Calculated properties

ZrSiC2 (P3m1) was studied in DFT (LDA), where its calculated Eg equals 0.72 eV. Within rev-vdW-DF2, GaGe₂S₅Sc (No. 156) (at a pressure of 6 GPa) is found to have a calculated Eg of 0.00 eV. AgAuMgSn (No. 216) was studied in revPBE, where its calculated Eg equals 0.00 eV. ordered W₀.₅Mo₀.₅O₂ (No. 187) ((0001)-plane biaxial strain: +2%, cell clamped out of plane) was studied in HSEsol, where its calculated Eg equals 0.64 eV. ordered CdS₀.₅Se₀.₅ (No. 8) (sheared by +4.5% between the [100] and [010] axes) was studied in HSE06@PBE, where its calculated Eg equals 1.53 eV. Within HSE06@PBE, tetragonal NaNbO₃ (No. 127) is found to have a calculated Eg of 3.58 eV. Experiment gives NaNbO3 (Pbcm) a band gap of 3.26 eV. Within DFT (PBE), Ca₃F₈Zn (No. 65) ((100)-plane biaxial strain: -3.6%, cell clamped out of plane) is found to have a calculated Eg of 5.74 eV. Al₅Mo₃Ru₃ (No. 8) (+1.2% (001) biaxial strain) was studied in DFT (LDA), where its calculated Eg equals 0.00 eV. In3P2As (Pmm2) (+2% biaxial strain in the (001) plane, other dimensions held) was studied in rev-vdW-DF2, where its calculated Eg equals 0.00 eV. HfO₂PbS (No. 123) (at a pressure of 3 GPa) was studied in HSE06@PBE, where its calculated Eg equals 2.05 eV. cubic BaO₃Ti (at the lattice parameters of PbTiO₃) was studied in hybrid DFT (HSE06), where its calculated Eg equals 3.21 eV. As measured, unstrained BaO3Ti (Pm-3m) has a band gap of 3.41 eV (thermal gap from high-temperature equilibrium conductivity (above 600 C), conductivity minimum vs PO2). Within hybrid DFT (HSE06), α-SeSn (No. 62) ([100] axis strained uniaxially by +0.5%) (remark: doubtful: the k-points may have missed a band edge, or a crossing of bands) is found to have a calculated Eg of 1.00 eV. Experiment gives unstrained SeSn (Pnma) a band gap of 0.9 eV (approximate).